Computed values

v2-sregTM run on cubic ScCo2Pb in Fm-3m, cubic finished: magnetic moment = 0.3 μB/atom